Calculated properties

PrZnSbO (P4/nmm), (101) face, 3.7 Å thick layer
functional: PBEsol+SOC
maximum site-projected spin moment: 1.941 μB
largest orbital moment magnitude on any atom: 1.583 μB

AmSb (R-3m)
functional: DFT (LDA)
DOS within ~0.4 eV of EF: 2.285 states/eV per atom
maximum site-projected spin moment: 6.141 μB

Mo₂GeSi₃ (P4mm)
functional: DFT-HSE06
remark: doubtful: it includes the strain energy of another functional's geometry
formation energy from the elements: -0.44 eV per atom

cuprite cuprous oxide, In_{Cu} defect, 1-in-32 replacement
functional: DFT-HSE06
computed largest eigenvalue gap in the neighborhood of the Fermi level: 1.821 eV
computed HOMO-LUMO gap: 1.821 eV
lab value: undoped Cu2O (Pn-3m): band gap 2.0 eV (bulk)

rock-salt cadmium sulfide, Sn_{S} defect, 1-in-16 replacement
functional: BLYP
remark: doubtful
net spin magnetization integrated over the cell: 1.927 μB
maximum site-projected spin moment: 0.367 μB

Zr₄CuAs (P4/mcc), Li_{Cu} defect, 1-in-4 replacement
functional: DFT-PBEsol
DOS within ~0.4 eV of EF: 0.921 states/eV per atom

CsK2InCl6 (R3), Ba substituting for K (site 2 of 2), 1 in 6
functional: DFT-HSE06
computed largest eigenvalue gap in the neighborhood of the Fermi level: 2.920 eV
computed HOMO-LUMO gap: 1.258 eV
net spin magnetization integrated over the cell: 1 μB
maximum site-projected spin moment: 0.372 μB

ScHfRuCo (F4̄3m), (110) face, 4.4 Å thick layer
functional: DFT-PBEsol
γ_surf: 2.04 J/m^2

ScPt, thin film exposing the (110) face, ~14 Å thick, outermost Pt replaced by Ni
functional: DFT-PBEsol
DOS within ~0.2 eV of EF: 0.641 states/eV per atom

HfMoN₂ (P312), Nb_{Mo} defect (site 1 of 3), 1-in-9 replacement
functional: DFT-HSE06
DOS within ~0.4 eV of EF: 0.244 states/eV per atom

W₄MoS₁₀ (R3m)
functional: TM
computed largest eigenvalue gap in the neighborhood of the Fermi level: 0.820 eV
computed HOMO-LUMO gap: 0.820 eV

SrPt2CuGa (I-4m2)
functional: PBEsol+SOC
formation energy from the elements: -0.54 eV per atom

CuAl₄ (R3̄m), (101̄1) face, 4.9 Å thick layer
functional: DFT-PBEsol
remark: doubtful
DOS within ~0.2 eV of EF: 0.391 states/eV per atom

V₁₂MnAl₃ (Pmmm), neutral v_{V} defect (site 2 of 5), 32-atom supercell, referenced to the pure elements
functional: DFT-r2SCAN
formation energy: 2.37 eV

Ga2PSb (P3m1), (11-20) surface, 6.1 Å film
functional: PET-OMat-S (machine-learned potential)
γ_surf: 0.41 J/m^2

BiIn₃S₆ (P2₁/m), (010) face, 7.7 Å thick layer
functional: DFT-PBEsol
VBM depth below vacuum: 6.10 eV

Fe₆CoNi (R3̄m), neutral V_{Fe} defect (next to 1 Co, 4 Fe and 3 Ni), 32-atom supercell, referenced to the pure elements
functional: DFT-PBEsol
formation energy: 1.79 eV

Mg₃CdZn₂O₆ (C222), neutral Fᵢ defect, 24-atom supercell, referenced to the pure elements
functional: DFT-PBEsol
formation energy: -0.17 eV

MgZn₂S₃ (P31m), neutral S_{Zn} defect (site 2 of 2), 36-atom supercell, referenced to the pure elements
functional: DFT-PBEsol
formation energy: 3.64 eV

Cs₂InCrI₅Cl (I4mm)
functional: HISS
remark: not the ground state; doubtful: it includes the strain energy of another functional's geometry
ΔH_mix relative to Cs₂InCrCl₆ (Fm3̄m) and Cs₂InCrI₆ (Fm3̄m): 6.217 meV/atom

Sb₂Te₅ (C2/m), two-dimensional crystal, 2 monolayers
functional: HSE06+D3(BJ)
VBM depth below vacuum: 5.27 eV

MgGa2GeO6 (C2/c), (110) surface, 12.9 Å film
functional: HSEsol
computed bandgap energy: 4.03 eV

HfTi₂GeO₈ (Pmm2), N_{O} defect (site 6 of 8), 1-in-32 replacement
functional: DFT-HSE06
computed largest eigenvalue gap in the neighborhood of the Fermi level: 3.172 eV
computed HOMO-LUMO gap: 3.172 eV
net spin magnetization integrated over the cell: 1 μB
maximum site-projected spin moment: 0.723 μB

CrB₂ (chromium diboride) (P6₃/mmc), neutral Bᵢ defect, 48-atom cell, Cr-rich growth conditions
functional: DFT-HSE06
remark: doubtful: it includes the strain energy of another functional's geometry
formation energy: 1.85 eV

CaMgYZn (P4mm), (110) face, 7.6 Å thick layer
functional: DFT-r2SCAN
mean distance to the closest neighbouring atom: 3.083 Å
slab thickness between the outermost nuclei: 5.505 Å
shortest nearest-neighbor distance: 2.926 Å

AuCrTe2 (R-3m), (10-10) surface, 3.4 Å film
functional: DFT-PBEsol
DOS within ~0.2 eV of EF: 0.489 states/eV per atom
spin polarisation of the electronic states near the Fermi level: 71.49 %
maximum site-projected spin moment: 3.362 μB

In2Al3P3Sb2 (R3m), (11-20) surface, 6.2 Å film
functional: DFT-r2SCAN
VBM depth below vacuum: 5.24 eV

Ti₅Te₈ (C2/m), neutral Tiᵢ defect, 26-atom cell, Te-rich growth conditions
functional: DFT-r2SCAN
formation energy: 1.72 eV

Ni₂Al₅, thin film exposing the (001) face, ~10 Å thick, outermost Al replaced by Ga
functional: DFT-HSE06
WF: 4.58 eV

Ta₂Nb₂CrC₅ (R3̄m), Ti_{Ta} defect, 1-in-8 replacement
functional: r²SCAN+rVV10
remark: doubtful: it includes the strain energy of another functional's geometry
substitution energy: -0.76 eV

TiCl2 (R3m), sheet, 4 layers
functional: r²SCAN+D3(BJ)
hole effective mass (harmonic mean over directions): 0.602 m_0

Pt₂Ni₅ (C2/m), (100) face, 11.9 Å thick layer
functional: DFT-HSE06
computed bandgap energy: 0.00 eV